{"formula": "SiHCl(ads) → SiCl(ads) + H(ads) on the Ru(0001) surface", "xc": "rev-vdW-DF2", "dTS(Si-H), breaking bond [Å]": 2.19, "magnitude of the TS imaginary frequency with the slab atoms held fixed [1/cm]": 270, "net QTAIM charge on the adsorbate in the transition state [e]": 0.28}